| formula | symmetry | case | functional | remark | result | experimental value |
|---|---|---|---|---|---|---|
| Rb$_2$HfBr$_6$ | I4/m | - | DFT-PBEsol | - | volume per atom 33.2 Å³/atom | - |
| K$_2$Li$_2$ZrTe$_4$ | C222 | - | DFT-r2SCAN | - | heat of formation -1.19 eV atom⁻¹ | - |
| In$_5$P$_2$As$_2$Sb | Cm | uniaxial strain ε = +1.6% along [100] | HISS+SOC | - | calculated band-gap energy 0.70 eV | - |
| Pb$_3$Zr$_2$HfO$_9$ | P3m1 | - | DFT-PBEsol | - | lowest optical-branch frequency at the BZ center (negative for an imaginary mode) 30.15 cm-1; mean clamped-ion dielectric constant 5.977; directionally averaged long-wavelength refractive index 2.445; birefringence n$_∥$ − n$_⊥$ relative to the optic axis -0.055 | - |
| MoPt$_3$ | P4/mmm | - | DFT-PBEsol | - | a 2.735 angstrom; c lattice constant 7.991 angstrom; crystallographic density D$_x$ 18.93 g/cm^3; mean nearest-neighbor separation 2.727 angstrom | a = 3.897, c = 3.936 Å |
| LaY$_2$LuO$_6$ | P3m1 | - | DFT-r2SCAN | without LO-TO splitting | highest Γ-point phonon frequency 555 cm-1 | - |
| TaHfMo$_2$P$_4$ | Pmm2 | - | DFT-HSE06 | - | bulk modulus 207 GPa | - |
| PtPdSi$_4$ | P4/mmm | at p = 5 GPa | HISS | - | volume per atom 15.1 Å³/atom | - |